Computed values

1. monoclinic La2Mn3Sb3O14 (C2/m): r2SCAN+U shifted to the HSE06 gap n∞ 1.98, high-frequency dielectric constant ε∞ 3.91, refractive index at 589 nm 2.02, optical anisotropy Δn in the long-wavelength limit 0.073, Δn at 589 nm 0.083, E_onset (direct absorption, α = 1/μm) 2.74 eV
2. orthorhombic K2Zn5P4 (Cmcm): r2SCAN shifted to the HSE06 gap n∞ 3.04, high-frequency dielectric constant ε∞ 9.27, refractive index at 589 nm 3.51, optical anisotropy Δn in the long-wavelength limit 0.110, Δn at 589 nm 0.154, E_onset (direct absorption, α = 1/μm) 2.32 eV
3. monoclinic Sr2CrTiO6 (C2/m): r2SCAN+U shifted to the HSE06 gap n∞ 2.39, high-frequency dielectric constant ε∞ 5.72, refractive index at 589 nm 2.44, E_onset (direct absorption, α = 1/μm) 1.60 eV, calculated absorption threshold measured from the band-gap energy 0.10 eV, E_onset (direct absorption, α = 10/μm) 3.07 eV
4. Ca4Bi6O13 (Amm2): r2SCAN shifted to the HSE06 gap n∞ 2.22, high-frequency dielectric constant ε∞ 4.92, refractive index at 589 nm 2.33, optical anisotropy Δn in the long-wavelength limit 0.124, Δn at 589 nm 0.163, Abbe number 14
5. cubic CaY2O4 (Fd-3m): r2SCAN shifted to the HSE06 gap n∞ 1.83, high-frequency dielectric constant ε∞ 3.34, refractive index at 589 nm 1.85, Abbe number 42, E_onset (direct absorption, α = 1/μm) 5.98 eV, calculated absorption threshold measured from the band-gap energy 0.18 eV
6. rhombohedral BiAuIn4Se8 (R3m): r2SCAN shifted to the HSE06 gap + SOC n∞ 3.57, high-frequency dielectric constant ε∞ 12.8, refractive index at 589 nm 3.81, optical anisotropy Δn in the long-wavelength limit 0.132, Δn at 589 nm 0.077, E_onset (direct absorption, α = 1/μm) 0.50 eV
7. trigonal NaPbCuF6 (P312): r2SCAN shifted to the HSE06 gap n∞ 1.86, high-frequency dielectric constant ε∞ 3.48, refractive index at 589 nm 2.21, optical anisotropy Δn in the long-wavelength limit 0.077, Δn at 589 nm 0.210, E_onset (direct absorption, α = 1/μm) 2.44 eV
8. antiperovskite Li3HTe: r2SCAN shifted to the HSE06 gap n∞ 2.39, high-frequency dielectric constant ε∞ 5.69, refractive index at 589 nm 2.53, Abbe number 13, E_onset (direct absorption, α = 1/μm) 4.54 eV, calculated absorption threshold measured from the band-gap energy 0.92 eV
9. C4H8Cl4O2Te (Cmcm): r2SCAN+rVV10 shifted to the HSE06 gap n∞ 1.88, high-frequency dielectric constant ε∞ 3.53, refractive index at 589 nm 1.94, optical anisotropy Δn in the long-wavelength limit 0.192, Δn at 589 nm 0.216, Abbe number 18
10. CaGa2Cl8 (C2/m): r2SCAN+rVV10 shifted to the HSE06 gap n∞ 1.69, high-frequency dielectric constant ε∞ 2.86, refractive index at 589 nm 1.71, optical anisotropy Δn in the long-wavelength limit 0.047, Δn at 589 nm 0.050, Abbe number 43
11. monoclinic K2Ag2ThS4 (C2/m): r2SCAN+rVV10 shifted to the HSE06 gap n∞ 2.31, high-frequency dielectric constant ε∞ 5.33, refractive index at 589 nm 2.45, optical anisotropy Δn in the long-wavelength limit 0.130, Δn at 589 nm 0.174, E_onset (direct absorption, α = 1/μm) 2.84 eV
12. beta-silver iodate: r2SCAN+rVV10 shifted to the HSE06 gap n∞ 2.12, high-frequency dielectric constant ε∞ 4.49, refractive index at 589 nm 2.19, optical anisotropy Δn in the long-wavelength limit 0.094, Δn at 589 nm 0.104, Abbe number 23